First-principles data

yttrium cobalt iridium silicide (YCoIrSi2) in I-4m2, No. 119; r2SCAN meta-GGA; bulk modulus B 171 GPa
magnesium nickel phosphide (MgNi4P3) in P4/mmm, No. 123; r2SCAN meta-GGA; ρ × λ (worst axis) 14.8 ×10⁻¹⁶ Ω m²
La6CoIrSn2 intermetallic in C2/m, No. 12; r2SCAN meta-GGA; electric field gradient Vzz at Co -12.8 ×10²¹ V/m²; Co quadrupolar asymmetry parameter ηQ 0.03; size of the Co NMR quadrupolar coupling CQ 130 MHz; maximum cobalt nuclear quadrupole resonance (NQR) frequency 28.0 MHz; electric field gradient Vzz at Sn 3.51 ×10²¹ V/m²; Sn quadrupolar asymmetry parameter ηQ 0.11
ErPtZn in Pnma; r2SCAN meta-GGA; electric field gradient Vzz at Zn -3.43 ×10²¹ V/m²; Zn quadrupolar asymmetry parameter ηQ 0.15; size of the Zn NMR quadrupolar coupling CQ 10.1 MHz; maximum zinc nuclear quadrupole resonance (NQR) frequency 3.02 MHz
CaCuZnGa2 in I-4m2; r2SCAN meta-GGA; interband ε2 at 0.5 eV 41; interband ε2 at 0.75 eV 25; interband ε2 at 1 eV 17; interband ε2 at 1.25 eV 12; interband ε2 at 1.5 eV 10; interband ε2 at 2 eV 12
niobium vanadium oxide (NbV3O8) in Cm, No. 8; HSE06 hybrid DFT; maximum absolute local magnetic moment on V (atomic-sphere integration) 1.42 Bohr magnetons; maximum absolute local magnetic moment on O (atomic-sphere integration) 0.12 Bohr magnetons
Pr6Fe13Au intermetallic in I4/mcm, No. 140; r2SCAN meta-GGA; shortest Fe–Fe distance 2.45 Å; shortest Pr–Fe bond length 3.02 Å; shortest Pr–Au bond length 3.18 Å
Tl2CeSe2Cl2 in I4/mmm, No. 139; r2SCAN+rVV10; average QTAIM atomic volume of Tl 34.7 Å³; average QTAIM atomic volume of Ce 18.4 Å³; average QTAIM atomic volume of Se 33.7 Å³; average QTAIM atomic volume of Cl 36.7 Å³
KTbTeSe in R3m, No. 160; HSE06 hybrid DFT (remark: 4f levels left out); calculated lowest direct bandgap 2.95 eV; calculated electronic band gap Eg with SOC included 1.76 eV; calculated minimum direct band gap with spin-orbit coupling 2.83 eV
Li2Sr2AsP in P-6m2, No. 187; r2SCAN meta-GGA; average QTAIM atomic volume of Li 3.9 Å³; average QTAIM atomic volume of Sr 20.3 Å³; average QTAIM atomic volume of As 45.8 Å³; average QTAIM atomic volume of P 43.9 Å³
TiVZn4 intermetallic in P4/mmm, No. 123; r2SCAN meta-GGA; shortest Zn–Zn distance 2.65 Å; shortest V–Zn bond length 2.69 Å; shortest Ti–Ti distance 2.75 Å
Ti3MoPd intermetallic in Cmcm, No. 63; r2SCAN meta-GGA; calculated Eg 0.00 eV
TiIrZn intermetallic in Cmcm, No. 63; r2SCAN meta-GGA (remark: metallic, and in good metals electrons carry most of the heat); Pugh's ratio B/G 2.40; longitudinal sound velocity 5.09 km/s; transverse sound velocity 2.63 km/s; average speed of sound 2.95 km/s; Debye temperature TD 355 K; amorphous limit of the lattice thermal conductivity 0.94 W/mK
Ba4Fe2S4I5 in I4/m, No. 87; r2SCAN+rVV10; average QTAIM atomic volume of Ba 27.6 Å³; average QTAIM atomic volume of Fe 11.3 Å³; average QTAIM atomic volume of S 27.9 Å³; average QTAIM atomic volume of I 48.4 Å³
LaPdO3 in Pnma; r2SCAN meta-GGA; mean net atomic charge of La from Bader analysis 2.17 e; mean net atomic charge of Pd from Bader analysis 1.19 e; mean net atomic charge of O from Bader analysis -1.12 e
neodymium thulium sulfide (NdTmS3) in P21/m, No. 11; r2SCAN meta-GGA; CBM effective mass 0.45 m_e
(NH4)2Ni(SO4)2·6H2O in P21/c; r2SCAN+U+rVV10 shifted to the HSE06 gap; refractive index extrapolated to infinite wavelength 1.53; ε_inf 2.33; refractive index at a wavelength of 589 nm 1.53; zero-frequency electronic birefringence Δn(0) 0.015; birefringence Δn at 589 nm 0.016; Vd 81 [experimental value: refractive index = 1.5007 (monoclinic, at 589 nm), size of the birefringence = 0.0132 (monoclinic Tutton's salt, single crystal, at 589 nm)]
lanthanum rhodium boride (La5Rh15B4) in P4/mmm, No. 123; r2SCAN meta-GGA; average QTAIM atomic volume of La 17.9 Å³; average QTAIM atomic volume of Rh 17.3 Å³; average QTAIM atomic volume of B 7.1 Å³
Fe14ZnAl intermetallic in P4/mmm, No. 123; r2SCAN meta-GGA; plasma energy 5.16 eV; square root of the mean-square Fermi velocity 4.50 ×10⁵ m/s; product of electrical resistivity ρ and carrier mean free path λ 10.7 ×10⁻¹⁶ Ω m²; ħω_p,min 5.07 eV; plasma frequency along the direction where it is highest 5.33 eV; figure of merit ρλ along the optimal transport axis 10.6 ×10⁻¹⁶ Ω m²
barium cadmium arsenide (Ba2CdAs2) in Cmc21, No. 36; r2SCAN+rVV10; electric field gradient Vzz at Cd -5.12 ×10²¹ V/m²; Cd quadrupolar asymmetry parameter ηQ 0.78
sodium beryllium tin chloride (Na2BeSnCl6) in R3, No. 146; r2SCAN+rVV10; convex hull distance ΔE_hull 71 meV atom⁻¹; cohesive energy 3.42 eV/atom; density ρ 2.53 g/cc; E_form (SOC) -1.672 eV/atom
Sr2MoO5 in P1; r2SCAN + spin-orbit coupling; valence-band spin splitting 0.00 meV; spin-splitting energy ΔE (CB) 7 meV; conduction-band spin-splitting constant α 0.07 eV Å
PrRhZn intermetallic in Pnma, No. 62; r2SCAN meta-GGA; ρ × λ (worst axis) 39.4 ×10⁻¹⁶ Ω m²
C6H6BFO2 in P21/c, No. 14; r2SCAN+rVV10; mean net atomic charge of C from Bader analysis -0.05 e; mean net atomic charge of H from Bader analysis 0.26 e; mean net atomic charge of B from Bader analysis 2.30 e; mean net atomic charge of O from Bader analysis -1.44 e; mean net atomic charge of F from Bader analysis -0.70 e